Calculated properties

Crystal	Symmetry	Case	Theory	Remark	Result
ScMnFeB2	I-4m2, #119	neutral manganese antisite on the scandium site (MnSc), 25-atom cell, μi = μi(pure element)	PET-OMat-S (machine-learned potential)	-	formation energy E_f 1.9 eV
FeCo2Pt	-	film with its surfaces parallel to the (100) planes, ≈7 Å thick, Fe → Cu substitution at the outermost Fe sites	r2SCAN	-	density of electronic states g(E) within roughly 0.2 eV on either side of the Fermi level 0.694 states/eV per atom; degree of spin polarisation around EF -65.80 %; maximum spin magnetic moment on a single atom 3.012 μ_B
SrTa4O11	P6_322, #182	lead replacing tantalum (PbTa) (site 2 of 2), substituted fraction x = 1/8	HSE06	-	theoretical widest DOS gap near the Fermi level EF 3.230 eV; theoretical energy of the lowest unoccupied state relative to the highest occupied state 0.000 eV
HfPd4In3	I4/mmm, #139	-	r2SCAN	doubtful: the k-mesh, or the interpolation on it, may be too coarse	density of electronic states g(E) within roughly 0.4 eV on either side of the Fermi level 0.306 states/eV per atom
MnRh6Cd3In2	Cmmm, #65	-	r2SCAN	-	average bond length from Cd to its 8 closest atoms 2.756 Å
Fe3Ni5	Cmmm, #65	-	r2SCAN	-	density of electronic states g(E) within roughly 0.4 eV on either side of the Fermi level 0.634 states/eV per atom; degree of spin polarisation around EF -57.55 %; maximum spin magnetic moment on a single atom 3.107 μ_B
Sc3TlB	R-3m, #166	selenium replacing boron (SeB), substituted fraction x = 1/7	r2SCAN	-	density of electronic states g(E) within roughly 0.4 eV on either side of the Fermi level 0.663 states/eV per atom
MnRh6SiAs3	P-6m2	neutral As-on-Rh antisite (4-fold site), 33-atom cell	PBEsol+DMFT	-	largest local d moment surviving at long times in the paramagnet 4.015 μ_B; maximum instantaneous local moment of a d shell 4.087 μ_B